* gaseous Sc(NH2)(NEtMe)2, name: amidobis(ethylmethylamido)scandium: PBE0-D3(BJ)//ωB97X-D3(BJ) (remark: not checked against measurements) first vertical ionization energy 7.19 eV, adiabatic ionisation potential (AIP) for forming the rearranged cation 6.68 eV, EA_adiab 0.25 eV, vertical detachment energy (VDE) of the anion 0.51 eV
* hydroxylated m-HfO2(-111) surface with terminal OH, bridging OH and H2O coverages of 2.3, 2.3 and 2.3 nm⁻², surface Hf atom (bonded to 7 O, and to F of the adsorbate; 2.4 Å below the adsorbate-free surface's top heavy atom) beside reacted F2 (split into 2 × F (on Hf)), coverage = 0.76/nm2: PBEsol ΔSCF on r²SCAN+rVV10 geometries (remark: its lab check passed, but had no case like this; other products may be lower; less sure for a transition metal in a compound) XPS chemical shift of Hf 4f7/2 from the substrate component 0.27 eV
* gas-phase abstraction reaction Al(CH3CH(CH3)O)(CH3)2 + Cl → Al(CH3CH(CH2)O)(CH3)2 + HCl: collision-limit rate theory on CCSD(T)//ωB97X-D3(BJ) (remark: this method's rates of abstraction were about tenfold off measurements; no saddle was found, and the real rate may be far lower; the pair may be trapped as a complex) upper bound on log10 k_HPL at 100 °C (k in cm³/molecule/s) -9.4, upper bound on log10 k_HPL at 200 °C (k in cm³/molecule/s) -9.4, upper bound on log10 k_HPL at 300 °C (k in cm³/molecule/s) -9.3, upper bound on log10 k_HPL at 400 °C (k in cm³/molecule/s) -9.3
* zinc-blende gallium(III) phosphide (No. 216), Va_P–Si_Ga, charge -1, spin 1/2, about C1 symmetry, nucleus: Ga with 4 P at 2.35 to 2.37 Å, 4.0 Å from the atom with the most spin: PBEsol on HSE06 geometries (remark: a lower, rearranged state exists) Voronoi spin population of the atom 0.024 electrons
* ZrSiO4 (I41/amd), P on O's site: DD-RSH-CAM (remark: this method missed its lab check) most positive thermodynamically stable charge state 7 e, lowest stable net charge -1 e
* gas-phase ligand exchange SiCl(CH3)3 + SiCl(CH3)3 → SiCl2(CH3)2 + Si(CH3)4: ωB97M-V on a saddle from the learned potential OrbMol-v2 (remark: not checked against measurements; DFT didn't confirm this saddle) electronic energy of the transition structure in step 2 of the 2-step singlet mechanism referenced to the isolated reactants 209.4 kJ/mol
* α-cristobalite SiO2(101) with 4.9 F per nm², ligand transfer F* + AlH(CH3)2 → H* + AlF(CH3)2, which hands H to a top Si atom (originally bonded to 3 O and 1 F), 1.63 nm² cell: HSE06-D3(BJ)//r²SCAN+rVV10 (remark: not checked against measurements) adsorption energy before reaction (negative if bound) -0.55 eV, ΔE_rxn (separated reactants → separated products) -0.51 eV, reaction energy from the separated reactants to the adsorbed products, before desorption -1.04 eV, energy of the desorbed gaseous product relative to its adsorbed state 0.53 eV
* amorphous In-Ga-Zn oxide (In:Ga:Zn = 3:2:1), In atom (bonded to 5 O; 3.50 Å from the defect) at interstitial H (charge +1; as a hydroxyl; nearest metals Zn at 2.3 Å, In at 2.4 Å, In at 2.6 Å, In at 2.7 Å and In at 3.5 Å): HSE06 on r²SCAN geometries (remark: such values missed their lab check, which had only other elements; a learned potential made the glass) quadrupole coupling constant C_Q of ¹¹⁵In -216 MHz
* elementary step H2* → 2H* on Ir(111) with a Cl precoverage of 7.8 × 10¹⁴ atoms/cm², slab cell with a surface area of 1.03 nm²: RPBE//rev-vdW-DF2 (remark: the search may have missed a lower arrangement of the layer; no saddle was found on the path; it binds differently on the clean surface; the clean surface's value is doubtful) peak energy shift ΔE_peak vs. the clean surface (proposed path, gas-referenced energies) 0.08 eV
* diffusion of the pair of substitutional Mn and a vacancy on Ni sites in bulk MnP-type NiSi: DFT (r2SCAN) (remark: not checked against measurements) migration barrier Em 2.46 eV
* CH3(ads) on (Al,Co)-terminated CoAl(110) (Co precoverage = 17.6 atoms/nm²), slab cell with a surface area of 0.91 nm²: rev-vdW-DF2 net QTAIM charge on the adsorbate -0.37 e, ΔΦ (after minus before adsorption) -0.39 eV, maximum harmonic vibrational wavenumber of the adsorbate 2846 cm⁻¹
* GaN (space group P63mc) doped with 1.2×10²¹ cm⁻³ Sn (2.78% of the N sublattice), periodically doped with neutral impurities, r2SCAN cell parameters from before doping: DFT (r2SCAN) (remark: not checked against measurements) mean lattice strain Δa/a on cell relaxation 0.997 %, strain along the c axis if the cell were allowed to relax 1.266 %, fractional change in lattice spacing normal to c if the supercell were relaxed 0.862 %, doping-induced linear strain coefficient β (ε = βN) 8.16 Å3, calculated shift in band-gap energy when only the dopants' lattice strain is included -0.214 eV
* solid Fe(C5Me5)(C4H4N) (C4H4N has SMILES c1cc[n-]c1), disordered molecular crystal modeled as ordered, space group P21/c, 4 formula units in the primitive cell: r²SCAN+rVV10//rev-vdW-DF2 (remark: the same calculation in rev-vdW-DF2 missed its lab check on differences between like compounds) E_sub (no ZPE or thermal corrections) 104.9 kJ/mol, ΔH_subl at T = 298 K 99.2 kJ/mol
* uncovered (0001) face of ruthenium, band of the antisymmetric stretch of H bonded to Ru and Si (mixed with the bend of SiH bonded to three Ru; symmetric stretch of H bonded to Ru and Si; one mode per cell) at the reacting site before the step SiH3* → SiH2* + H* (earlier: SiH4 dissociates at its bond to H), 1.0 nm² per periodic cell: rev-vdW-DF2 (remark: not checked against measurements; other bonds also changed, which the equation doesn't show) IR intensity per cell from the dynamic dipole normal to the surface 4.6 km/mol
* hydroxylated rutile SnO2(110), with 4.7 terminal OH and 4.7 bridging OH per nm², reaction O-H* + InEt3 → O-InEt2* + C2H6 (first ligand exchange), 1.29 nm² cell: r²SCAN+rVV10 (remark: charge probably enters the slab's conduction band, so it's sensitive to the k-mesh and method; other bonds change too; sensitive to the slab's thickness) difference in zero-point energy between the transition state and the adsorbed state -0.11 eV
* indium gallium oxide (amorphous, 1 In per 5 Ga), In atom (bonded to 5 O; 2.65 Å from the defect) at an O vacancy (charge 0; the missing O was bonded to 1 In and 2 Ga; nearest metals Ga at 1.3 Å, Ga at 1.4 Å, In at 2.6 Å, Ga at 3.3 Å and In at 3.7 Å): HSE06 on r²SCAN geometries (remark: such values missed their lab check, which had only other elements; a learned potential made the glass) quadrupole coupling constant C_Q of ¹¹⁵In 236 MHz
* aqueous reaction of water with the SiO2 model cluster Si(OH)F2-OSiH3 that breaks the Si–O bond, model with 6 extra explicit waters, reacting associatively in pure water: ωB97M-V/C-PCM//B3LYP-D4 (remark: this method missed its lab check) Gibbs free energy of the reactant complex relative to the separated reactants at 25 °C 20.2 kJ/mol, ΔG‡(TS1) vs. separated reactants (Si–O formation, 25 °C) 29.7 kJ/mol, Gibbs free energy of the first intermediate (adduct) relative to the separated reactants at 25 °C 23.2 kJ/mol, ΔG(separated reactants → TS2) at 25 °C (H transfer) 27.0 kJ/mol, ΔG of the second intermediate vs. separated reactants (adduct, 25 °C) 25.1 kJ/mol, free energy of the third transition state (Si-O bond breaking with hydrogen transfer) with respect to the isolated reactants at 25 °C 36.0 kJ/mol
* a single Pt adatom on Mo(110), with half a layer of O in threefold hollows (2×1), including any reaction with the surface: RPBE (remark: the same calculation in r2SCAN+rVV10 missed its lab check; may include a change of the surface itself; it reacts with the surface, and a lower structure may well be missing) binding energy relative to the free atom (positive = bound) 4.69 eV
* cleavage of the Si–Si bond in the Si cluster model SiF3-SiH2SiH3 by aqueous F⁻, 3 extra explicit H2O, [etchant] = 1 M, associative pathway: r²SCAN-D4/SMD//B3LYP-D4 (remark: this method missed its lab check) ΔG‡ at 25 °C (maximum rise in G from the reactants or any prior minimum) 62.3 kJ/mol, log10 of the pseudo-first-order Eyring rate constant per bond in s⁻¹ at 25 °C and 1 mol/L etchant 1.9
* bare β-Ga2O3(010), Cl atom (in AlCl2; bonded to Al, and to Ga of the surface) of reacted AlCl3 (split into AlCl2 (on Ga and O) and Cl (on Ga)), coverage 0.73 per nm²: PBEsol ΔSCF on r²SCAN+rVV10 geometries (remark: not checked against measurements; the surface is metastable, as it has a lower form; other products may be lower) Cl 2p3/2 binding energy shift relative to Cl bonded to Al in gas-phase AlCl3 -0.53 eV
* perovskite SrHfO3:Sn (2 Sn_Hf per 8 f.u.), stress-free P21/m structure, one SQS configuration: DD-PBE0 on r²SCAN+rVV10 geometries (remark: not checked against measurements) calculated band-gap energy 6.0 eV
* zinc-blende gallium(III) arsenide (No. 216), Zn_Ga–S_As, charge 0, C3v symmetry, atom: the defect's S, with 3 Ga and 1 Zn as neighbours: RPBE at r²SCAN's lattice ωE (stiffest axis, all other atoms clamped, 64-site cell, 1 k-point) 250 cm⁻¹
* reaction in water with H2O and Sn(OH)3(OSnF2(OH)) as reactants and SnF2(OH)2 and Sn(OH)4 as products, non-ionized species at 1 mol·L⁻¹ in pure water, solvent not modeled explicitly: DLPNO-CCSD(T)/CBS//B3LYP-D4 plus ωB97M-V/SMD solvation (remark: checked against only a few measurements) free-energy change ΔG from reactants to products at 25 °C -9.2 kJ/mol
* interfacial N dangling bond backed by three Ga, with H added, in HfO2/GaN(0001), 1.3 Å from the HfO2/N-face GaN(000-1) interface (interface 2), on the GaN side: HISS (remark: one site in one model; a lower structure may be missing; not checked against measurements) passivation energy referenced to molecular H2 (negative = exothermic, EF at mid-gap of GaN) -1.98 eV